compound & symmetry & system & method & remark & total energy with respect to the R$\bar{3}$ configuration with 67% unlike-atom pairs [meV/atom] \\
\hline
rhombohedral ordered ScIn$_{0.5}$Ga$_{0.5}$O$_{3}$ & R3 & R3 atomic arrangement with 33% mixed pairs & MACE-MPA-0 (machine-learned potential) & - & -19.66 \\
rhombohedral BaAl$_{2}$TiO$_{6}$ & R3 & R3 atomic arrangement with 33% mixed pairs & MACE-MPA-0 (machine-learned potential) & - & 42.56 \\
Ag2TeCl6 & R-3 & R3 order with 67% unlike pairs & HSE06+D3(BJ) & doubtful: it includes the strain energy of another functional's geometry & -0.081 \\